compound & symmetry & functional & frequency of the strongest IR mode [1/cm] & integrated intensity of the strongest infrared absorption band [km/mol] & infrared intensity sum [km/mol] & maximum polar-mode LO frequency ω$_{LO}$ [1/cm] \\
\hline
Ag1 Ca1 O4 P1 & Cmcm & DFT-r2SCAN & 1027 & 1031 & 4539 & 1116 \\